[optB88-vdW//rev-vdW-DF2] dissociation SiH3CH3* → SiH2CH3* + H* on the mixed Ru/Si-terminated RuSi(110) surface (CsCl structure) precovered with 3.1 PF3 per nm², simulation cell of 0.97 nm² in the surface plane (remark: not checked against measurements; it may split as it lands): reaction energy (each species adsorbed separately) = -0.17 eV